According to binary-encounter-Bethe (BEB) theory on Hartree-Fock orbitals with an ωB97M-V threshold, gaseous MoO2(NH2) (name: amidodioxomolybdenum) (remark: not checked against measurements; Hartree-Fock's electronic state may differ from DFT's) has a σ_ion (total, electron impact, 70 eV) of 8.74 Å², a σ_ion (total, electron impact, 100 eV) of 8.90 Å², a σ_ion (total, electron impact, 200 eV) of 7.59 Å², a σ_ion (total, electron impact, 500 eV) of 4.72 Å² and a σ_ion (total, electron impact, 1000 eV) of 2.93 Å².

At the binary-encounter-Bethe (BEB) theory on Hartree-Fock orbitals with an ωB97M-V threshold level, gaseous Te(OMe)2 (name: dimethoxotellurium) (remark: not checked against measurements) shows a σ_ion (total, electron impact, 70 eV) of 12.9 Å², a σ_ion (total, electron impact, 100 eV) of 12.7 Å², a σ_ion (total, electron impact, 200 eV) of 10.1 Å², a σ_ion (total, electron impact, 500 eV) of 6.01 Å² and a σ_ion (total, electron impact, 1000 eV) of 3.65 Å².

At the binary-encounter-Bethe (BEB) theory on Hartree-Fock orbitals with an ωB97M-V threshold level, gaseous LuH3 (name: lutetium trihydride) (remark: not checked against measurements; Hartree-Fock's electronic state may differ from DFT's) shows a σ_ion (total, electron impact, 70 eV) of 6.25 Å², a σ_ion (total, electron impact, 100 eV) of 5.92 Å², a σ_ion (total, electron impact, 200 eV) of 4.72 Å², a σ_ion (total, electron impact, 500 eV) of 3.01 Å² and a σ_ion (total, electron impact, 1000 eV) of 2.00 Å².

At the binary-encounter-Bethe (BEB) theory on Hartree-Fock orbitals with an ωB97M-V threshold level, gaseous GeBr3 (name: tribromogermyl radical) (remark: not checked against measurements) shows a σ_ion (total, electron impact, 70 eV) of 14.5 Å², a σ_ion (total, electron impact, 100 eV) of 13.5 Å², a σ_ion (total, electron impact, 200 eV) of 10.0 Å², a σ_ion (total, electron impact, 500 eV) of 5.59 Å² and a σ_ion (total, electron impact, 1000 eV) of 3.31 Å².

At the binary-encounter-Bethe (BEB) theory on Hartree-Fock orbitals with an ωB97M-V threshold level, gaseous TeH(SMe) (name: hydrido(methanethiolato)tellurium) (remark: not checked against measurements) shows a σ_ion (total, electron impact, 70 eV) of 12.1 Å², a σ_ion (total, electron impact, 100 eV) of 11.2 Å², a σ_ion (total, electron impact, 200 eV) of 8.33 Å², a σ_ion (total, electron impact, 500 eV) of 4.63 Å² and a σ_ion (total, electron impact, 1000 eV) of 2.74 Å².

According to binary-encounter-Bethe (BEB) theory on Hartree-Fock orbitals with an ωB97M-V threshold, gaseous RuCl2(OH) (name: dichloro(hydroxo)ruthenium) (remark: not checked against measurements; Hartree-Fock's electronic state may differ from DFT's; a ground state's spin is unsure) has a σ_ion (total, electron impact, 70 eV) of 11.8 Å², a σ_ion (total, electron impact, 100 eV) of 11.7 Å², a σ_ion (total, electron impact, 200 eV) of 9.53 Å², a σ_ion (total, electron impact, 500 eV) of 5.73 Å² and a σ_ion (total, electron impact, 1000 eV) of 3.51 Å².

At the binary-encounter-Bethe (BEB) theory on Hartree-Fock orbitals with an ωB97M-V threshold level, gaseous In(OH) (name: hydroxoindium) (remark: not checked against measurements) shows a σ_ion (total, electron impact, 70 eV) of 6.00 Å², a σ_ion (total, electron impact, 100 eV) of 5.98 Å², a σ_ion (total, electron impact, 200 eV) of 5.05 Å², a σ_ion (total, electron impact, 500 eV) of 3.19 Å² and a σ_ion (total, electron impact, 1000 eV) of 2.01 Å².

According to binary-encounter-Bethe (BEB) theory on Hartree-Fock orbitals with an ωB97M-V threshold, gaseous GeMe3(NH2) (name: aminotrimethylgermane) (remark: not checked against measurements) has a σ_ion (total, electron impact, 70 eV) of 14.8 Å², a σ_ion (total, electron impact, 100 eV) of 14.3 Å², a σ_ion (total, electron impact, 200 eV) of 11.2 Å², a σ_ion (total, electron impact, 500 eV) of 6.47 Å² and a σ_ion (total, electron impact, 1000 eV) of 3.90 Å².

At the binary-encounter-Bethe (BEB) theory on Hartree-Fock orbitals with an ωB97M-V threshold level, gaseous Ta(SiCl3)Cl4 (name: tetrachloro(trichlorosilyl)tantalum) (remark: not checked against measurements; Hartree-Fock's electronic state may differ from DFT's) shows a σ_ion (total, electron impact, 70 eV) of 26.3 Å², a σ_ion (total, electron impact, 100 eV) of 25.5 Å², a σ_ion (total, electron impact, 200 eV) of 19.9 Å², a σ_ion (total, electron impact, 500 eV) of 11.5 Å² and a σ_ion (total, electron impact, 1000 eV) of 6.91 Å².

At the binary-encounter-Bethe (BEB) theory on Hartree-Fock orbitals with an ωB97M-V threshold level, gaseous RuH2(CO)2 (name: dicarbonyldihydridoruthenium) (remark: not checked against measurements; Hartree-Fock's electronic state may differ from DFT's) shows a σ_ion (total, electron impact, 70 eV) of 11.5 Å², a σ_ion (total, electron impact, 100 eV) of 11.5 Å², a σ_ion (total, electron impact, 200 eV) of 9.66 Å², a σ_ion (total, electron impact, 500 eV) of 5.93 Å² and a σ_ion (total, electron impact, 1000 eV) of 3.67 Å².

At the binary-encounter-Bethe (BEB) theory on Hartree-Fock orbitals with an ωB97M-V threshold level, gaseous TeHCl (name: chlorohydridotellurium) (remark: not checked against measurements) shows a σ_ion (total, electron impact, 70 eV) of 8.59 Å², a σ_ion (total, electron impact, 100 eV) of 7.95 Å², a σ_ion (total, electron impact, 200 eV) of 5.87 Å², a σ_ion (total, electron impact, 500 eV) of 3.25 Å² and a σ_ion (total, electron impact, 1000 eV) of 1.92 Å².

At the binary-encounter-Bethe (BEB) theory on Hartree-Fock orbitals with an ωB97M-V threshold level, gaseous HfCl3(NiPr2) (name: trichloro(diisopropylamido)hafnium) (remark: not checked against measurements; Hartree-Fock's electronic state may differ from DFT's) shows a σ_ion (total, electron impact, 70 eV) of 29.4 Å², a σ_ion (total, electron impact, 100 eV) of 28.7 Å², a σ_ion (total, electron impact, 200 eV) of 22.8 Å², a σ_ion (total, electron impact, 500 eV) of 13.4 Å² and a σ_ion (total, electron impact, 1000 eV) of 8.08 Å².